Calculated properties

Formula & Symmetry & Functional & Unscreened Drude ħω_p [eV] & Minimum Drude plasma frequency over polarization directions [eV] & Lowest plasmon energy [eV] & Plasmonic figure of merit −ε′/ε″ at 633 nm & Solar absorptivity of the opaque material [%] & Visible light transmission (VLT) through a 10 nm film [%] \\
\hline
Au₃Mg₂SnY₃ & Amm2, #38 & r²SCAN & 3.19 & 2.40 & 12.52 & 0.20 & 43 & 26 \\
IrNb₁₂Pt₃ & Pmmm, #47 & r²SCAN & 2.58 & 2.41 & 13.99 & 0.16 & 32 & 11 \\